Calculated properties

Ag substituting for Se in free-standing monolayer 2H-WSe2
functional: DFT-HSE06
remark: such sites, shapes and spins missed their lab check
spin magnetic moment per supercell, charge state +1: 0.0 μ_B
d(Ag–W) to the nearest neighbour at q = +1: 2.85 Å
q_Bader(Ag), charge state +1: 0.10 e
spin magnetic moment per supercell, charge state 0: 1 μ_B
d(Ag–W) to the nearest neighbour at q = 0: 2.81 Å
q_Bader(Ag), charge state 0: 0.08 e

rutile SnO2 in #136, Al–vacancy defect pair (AlSn–VO), charge +2, spin 1/2, about Cs symmetry, nucleus: O with 1 Al at 2.03 Å and 2 Sn at 2.24 to 2.26 Å, with the most spin
functional: DFT-HSE06
smallest-magnitude principal value of the ¹⁷O hyperfine tensor: 73.6 MHz
¹⁷O HFC principal value A_ii (second largest in magnitude): 75.2 MHz
¹⁷O principal hyperfine coupling constant (largest in magnitude): -311 MHz
core-polarization contribution to the ¹⁷O isotropic hyperfine coupling constant: 112 MHz